Calculated properties

[rev-vdW-DF2] bilayer of H-WSeTe (Te-W-Se from the bottom) on H-WSeTe (Se-W-Te from the bottom) midway between AbA BcB and AbA CaC stacking, atomic planes listed from the bottom, A/B/C for anions and a/b/c for cations (remark: not checked against measurements; sensitive to the choice of valence shells): energy relative to AbA BcB stacking = 17.16 meV per unit cell, interlayer spacing between the facing atomic planes = 3.687 Å
[r2SCAN+rVV10] a bilayer of MoSSe (Se-Mo-S from the bottom) on MoSSe (S-Mo-Se from the bottom) with its upper layer shifted 5/12 of the cell's long diagonal from AbA AbA stacking, at +4% biaxial strain, sites lettered from the bottom, anions in capitals, AbA BcB is at 1/3 (remark: not checked against measurements): energy relative to AbA BcB stacking = 9.17 meV per unit cell, interlayer spacing between the facing atomic planes = 3.302 Å, electrostatic potential step (vacuum above minus below) = -31.4 mV
[r2SCAN+rVV10] a bilayer of H-MoSeTe (Se-Mo-Te from the bottom) on H-MoSeTe (Te-Mo-Se from the bottom) with its upper layer shifted 1/6 of the cell's long diagonal from AbA AbA stacking, sites lettered from the bottom, anions in capitals, AbA BcB is at 1/3 (remark: not checked against measurements): energy relative to AbA BcB stacking = 54.89 meV per unit cell, interlayer spacing between the facing atomic planes = 3.558 Å, electrostatic potential step (vacuum above minus below) = -11.2 mV
[rev-vdW-DF2] WSSe homobilayer stacked AbA AbA, atomic sequence S-W-Se-Se-W-S from the bottom, under +4% biaxial strain, stacking listed bottom to top, anions in uppercase (remark: not checked against measurements; sensitive to the choice of valence shells): energy relative to AbA BcB stacking = 76.42 meV per unit cell, interlayer spacing between the facing atomic planes = 3.809 Å